First-principles data

Compound; Symmetry; Functional; Volume [Å³/atom]
Pb6Bi3IBr2; C2/m; HSE06; 35.8